First-principles data

Compound & System & Functional & Remark & XPS chemical shift of Ru 3d5/2 from the substrate component [eV] \\
\hline
clean RuAl(110) surface & surface Ru atom (bonded to 6 Al and 4 Ru, and to Ti of the adsorbate; 0.1 Å below the adsorbate-free surface's top heavy atom) beside intact adsorbed Ti(OMe)4, at a coverage of 1.00/nm² & RPBE ΔSCF on r2SCAN+rVV10 geometries & its lab check passed, but had no case like this & 0.13 \\